Simulation summary

According to HSE12s+SOC, tetragonal GaAu2BaGe (P4/nmm) has a DOS within ~0.2 eV of EF of 0.369 states/eV per atom.